Computed values

thermal ALD of Mo on Mo(110) using Mo(CH2CHCH2)4 and HCOOH, doses: 10 Pa for 2 s then 100 Pa for 10 s, with 5 s purges by a mean-field microkinetic model on RPBE//rev-vdW-DF2 (worse than guessing on published processes) (remark: this model missed its lab check; the precursor already loosens a ligand as it lands; the model has no sink for the precursor's carbon, so any that stays limits growth; saturation is unsure, as dense layers rebuild the surface; no growth of Mo, with solid Mo4O11 favoured; that may be false, as this functional puts deposition too far uphill) → net GPC (Mo, 100 °C) 0.00 atoms/nm², net GPC (Mo, 200 °C) 0.00 atoms/nm²